First-principles data

compound & system & theory & remark & result \\
\hline
the gas-phase reaction ZnCp2 + H2O → ZnCp(OH) + CpH & - & PBE0-D3(BJ) & - & imaginary frequency of the transition state (absolute value) 830 cm-1; internuclear distance of the partially broken O-H bond in the activated complex 1.390 Å; internuclear distance of the partially broken Zn-C bond in the activated complex 3.057 Å; C···H separation in the TS structure for the nascent bond 1.288 Å; Zn···O separation in the TS structure for the nascent bond 1.898 Å \\
β-silicon nitride & carbon-on-silicon substitution, charge -1, spin 1/2, about C1 symmetry, nucleus: Si with 4 N at 1.72 to 1.79 Å, 3.0 Å from the atom with the most spin & PBEsol on HSE06 geometries & this charge is never the stable one & atomic spin population (Voronoi partitioning) 0.028 electrons \\
Ru (0001), bare & tetrakis(tert-butoxo)hafnium adsorbed on a full inhibitor layer of pyridine (bound by pyridine → pyridine*; 2.5 per nm²), 1.57 nm² cell, gas at 10 Pa & transition-state theory on rev-vdW-DF2//r2SCAN+rVV10 & not checked against measurements; with estimated vibrations & log10 of the equilibrium fractional coverage by the intact molecule at 250 °C, ignoring reactions -8.5 \\
Hf$_{0.5}$Zr$_{0.5}$O$_{2}$ in the tetragonal P42/nmc structure with Sc replacing 12.5% of the cations, charge-balanced by vacancies on 3.12% of the O sites & stress-free, one quasi-random Hf14Zr14Sc4O62 cell & r²SCAN & the same calculation in r2SCAN+rVV10 missed its lab check; the tetragonal cell has distorted in this method & total energy difference with respect to the polar Pca2_1 polymorph 7.1 meV per formula unit \\